rock-salt cesium chloride / PBE / theoretical density: 3.157 g/cc / average nearest-neighbor distance ⟨d$_{NN}$⟩: 3.538 Å / unit-cell edge length a: 7.076 Å / mean distance d$_{avg}$ of the 6 nearest atoms from the Cs site: 3.538 Å [observed: density 3.23 g/cm³ (halite type, high-temperature phase), a = 7.02 Å (halite type, high-temperature phase)]
Hg2Cd2S3Se (space group P3m1), on the lattice of Hg2Zn2S3Se / AM05 (remark: doubtful: the gap is so narrow that the bands may be crossed or inverted) / calculated E$_{g}$^dir: 0.101 eV